First-principles data

isolated slab with 8 metal-atom layers built from bulk ferroelectric Pca21 ZrO₂ in the (011) orientation, P ∥ c, OH⁻(ads) on the P+ face and H⁺(ads) on the P− face, 2 of each per 38 Å² cell | r²SCAN on r²SCAN+rVV10 geometries (remark: not checked against measurements; includes the effect of the field from its faces' net charge; the bare film is only metastable; it may have no barrier to the lower form; only metastable) | reaction energy relative to the bare film per pair of charges added to the surfaces, with uptake of H₂O (negative if favorable): -1.683 eV
freestanding Hf₀.₅Zr₀.₅O₂ membrane with (100) faces and 6 cation layers, derived from the antipolar orthorhombic Pbca polymorph, 10.0 × 5.2 × 5.1 Å cell setting, Hf/Zr ordered in alternate layers, 1 O removed per 27 Å² of each surface and 2 F added per atom removed | r²SCAN+rVV10 (remark: not checked against measurements; the bare film is only metastable) | formation energy of the F-substituted slab from the clean slab and HF with loss of H₂O, per O replaced by 2 F (negative if favourable): -2.733 eV | ionisation potential shift relative to the clean slab (measured from the bulk valence band maximum, averaged over the two faces): 1.18 eV
vacuum-separated HfO₂ (101) slab containing 5 cation planes and constructed from the tetragonal structure (space group P42/nmc), indexed with a = 3.6 Å, b = 3.6 Å, c = 5.2 Å, coverage of 4 HF per 45 Å² on each surface | PBEsol on r²SCAN+rVV10 geometries (remark: not checked against measurements; the bare film is only metastable; it may have no barrier to the lower form; only metastable) | integral adsorption energy per HF, starting from the uncovered film (negative for exothermic uptake): -1.510 eV